Simulation summary

fluorinated bixbyite Y2O3(111) with a bridging fluorine density of 3.1 × 10¹⁴ cm⁻², O atom (in C2H3O2; bonded to C, and to 2 Y of the surface) of reacted acetic acid (split into C2H3O2 (on Y) and H (on O)), adsorbed at an areal density of 0.52/nm² by r2SCAN+rVV10 (remark: other products may be lower) => interatomic distance between bonded O and C atoms 1.29 Å, minimum O–Y bond distance to the substrate 2.55 Å, longest adsorbate–surface O–Y bond 2.58 Å, height h above the top non-H atom of the adsorbate-free slab 0.1 Å